First-principles data

| Compound | Space group | Case | Method | Remark | Result |
|---|---|---|---|---|---|
| Cu2BeSnSe4 | I-4 | holes | r2SCAN + spin-orbit coupling | The undoped crystal's own electrons and holes change the coefficient by 10 μV/K or more up to 10¹⁸ per cm³ at 600 K and up to 10¹⁹ at 900 K, and the second set's often at heavier doping and lower temperature too. Those values, of which some even have their sign reversed, hang on the gap, and on giving electrons and holes the same relaxation time. r2SCAN usually makes a gap too narrow. HSE06 gives these bands a gap of 1.12 eV | thermopower at 900 K for a doping level of 1e+18 cm⁻³ -141 uV/K; thermopower at 900 K for a doping level of 1e+19 cm⁻³ 158 uV/K; thermopower at 900 K for a doping level of 1e+20 cm⁻³ 342 uV/K; thermopower at 900 K for a doping level of 1e+21 cm⁻³ 171 uV/K |
| Cu2O (red copper oxide) | Fd-3m | conduction electrons | HSE06 + spin-orbit coupling | - | thermopower at 900 K for a doping level of 1e+18 cm⁻³ -636 uV/K; thermopower at 900 K for a doping level of 1e+19 cm⁻³ -438 uV/K; thermopower at 900 K for a doping level of 1e+20 cm⁻³ -245 uV/K; thermopower at 900 K for a doping level of 1e+21 cm⁻³ -86 uV/K |
| LaBiO4 | C2/c | conduction electrons | HSE06 + spin-orbit coupling | - | thermopower at 900 K for a doping level of 1e+18 cm⁻³ -539 uV/K; thermopower at 900 K for a doping level of 1e+19 cm⁻³ -342 uV/K; thermopower at 900 K for a doping level of 1e+20 cm⁻³ -162 uV/K |
| BiInWO6 | P-31c | conduction electrons | HSE06 + spin-orbit coupling | - | thermopower at 900 K for a doping level of 1e+18 cm⁻³ -670 uV/K; thermopower at 900 K for a doping level of 1e+19 cm⁻³ -472 uV/K; thermopower at 900 K for a doping level of 1e+20 cm⁻³ -277 uV/K; thermopower at 900 K for a doping level of 1e+21 cm⁻³ -102 uV/K |
| AgInTeS | Cc | free holes | HSE06 + spin-orbit coupling | - | thermopower at 900 K for a doping level of 1e+18 cm⁻³ 662 uV/K; thermopower at 900 K for a doping level of 1e+19 cm⁻³ 473 uV/K; thermopower at 900 K for a doping level of 1e+20 cm⁻³ 287 uV/K; thermopower at 900 K for a doping level of 1e+21 cm⁻³ 134 uV/K |
| InAlP2 | I-42d | conduction electrons | HSE06 + spin-orbit coupling | - | thermopower at 900 K for a doping level of 1e+18 cm⁻³ -618 uV/K; thermopower at 900 K for a doping level of 1e+19 cm⁻³ -422 uV/K; thermopower at 900 K for a doping level of 1e+20 cm⁻³ -243 uV/K; thermopower at 900 K for a doping level of 1e+21 cm⁻³ -112 uV/K |
| HfNCl (hafnium chloronitride) | R-3m | conduction electrons | r2SCAN + spin-orbit coupling | - | thermopower at 900 K for a doping level of 1e+18 cm⁻³ -692 uV/K; thermopower at 900 K for a doping level of 1e+19 cm⁻³ -493 uV/K; thermopower at 900 K for a doping level of 1e+20 cm⁻³ -295 uV/K; thermopower at 900 K for a doping level of 1e+21 cm⁻³ -102 uV/K |
| C10H8AgClN2 | C2/c | free holes | HSE06 + spin-orbit coupling | - | thermopower at 900 K for a doping level of 1e+18 cm⁻³ 763 uV/K; thermopower at 900 K for a doping level of 1e+19 cm⁻³ 564 uV/K; thermopower at 900 K for a doping level of 1e+20 cm⁻³ 365 uV/K; thermopower at 900 K for a doping level of 1e+21 cm⁻³ 158 uV/K |